DFT results

| compound | space group | functional | result |
|---|---|---|---|
| cementite-type Pd3Si | - | r²SCAN | rms displacement along one axis at 298 K (Pd) 0.081 Å; rms displacement along one axis at 298 K (Si) 0.082 Å |
| MoSeCl3 | C2/c, no. 15 | r2SCAN+U+rVV10 | rms displacement along one axis at 298 K (Mo) 0.118 Å; rms displacement along one axis at 298 K (Se) 0.146 Å; rms displacement along one axis at 298 K (Cl) 0.149 Å |
| EuI2 | Pnma, no. 62 | r2SCAN+rVV10 | rms displacement along one axis at 298 K (Eu) 0.136 Å; rms displacement along one axis at 298 K (I) 0.137 Å |
| distorted perovskite SrHfS3 | - | r²SCAN | rms displacement along one axis at 298 K (Sr) 0.109 Å; rms displacement along one axis at 298 K (Hf) 0.082 Å; rms displacement along one axis at 298 K (S) 0.097 Å |